According to r2SCAN+rVV10, an individual P atom on an uncovered GaN(101̄0) substrate has a shortest interatomic distance to N at the equilibrium adsorption site (lowest in energy) of 1.80 Å, an adatom height at the lowest-energy site, relative to the outermost atom of the clean surface of 1.54 Å, a Bader charge q in the most favorable site of 0.31 e and a Hirshfeld spin moment (absolute value) of the adsorbed atom at its global-minimum adsorption site of 0.76 μB.
At the rev-vdW-DF2 level, an isolated Hf adatom on clean β-Mo₂N(001) shows a shortest distance to an N atom at the transition state of the lowest-barrier hop of 2.47 Å, a height h at the TS of the most favorable hop, above the top atom of the clean surface of 1.64 Å, a Bader charge at the saddle point of the lowest-barrier hop of 0.71 e and an unsigned Hirshfeld spin moment of the adatom in the transition state for the easiest hop of 0.00 μB.
At the r2SCAN+rVV10 level, a single Ga adatom on monolayer h-BN shows a shortest distance to an N atom at the transition state of the lowest-barrier hop of 2.91 Å, a height h at the TS of the most favorable hop, above the top atom of the clean surface of 2.80 Å, a Bader charge at the saddle point of the lowest-barrier hop of 0.05 e and an unsigned Hirshfeld spin moment of the adatom in the transition state for the easiest hop of 0.79 μB.
At the rev-vdW-DF2 level, a single adsorbed bismuth atom on the uncovered (100) facet of c-TaN in its distorted geometry (remark: a soft, vacancy-free slab, unlike the real crystal) shows a shortest interatomic distance to N at the equilibrium adsorption site (lowest in energy) of 2.46 Å, an adatom height at the lowest-energy site, relative to the outermost atom of the clean surface of 1.93 Å, a Bader charge q in the most favorable site of -0.19 e and a Hirshfeld spin moment (absolute value) of the adsorbed atom at its global-minimum adsorption site of 0.00 μB.
At the r2SCAN+rVV10 level, an individual Al atom on an uncovered ZrN(100) substrate (remark: the program warned about an electronic state) shows a shortest interatomic distance to N at the equilibrium adsorption site (lowest in energy) of 1.96 Å, an adatom height at the lowest-energy site, relative to the outermost atom of the clean surface of 1.81 Å, a Bader charge q in the most favorable site of 0.03 e and a Hirshfeld spin moment (absolute value) of the adsorbed atom at its global-minimum adsorption site of 0.00 μB.
At the r2SCAN+rVV10 level, an individual P atom on an uncovered AlN(101̄0) substrate shows a shortest interatomic distance to N at the equilibrium adsorption site (lowest in energy) of 1.83 Å, an adatom height at the lowest-energy site, relative to the outermost atom of the clean surface of 1.59 Å, a Bader charge q in the most favorable site of -0.12 e and a Hirshfeld spin moment (absolute value) of the adsorbed atom at its global-minimum adsorption site of 0.74 μB.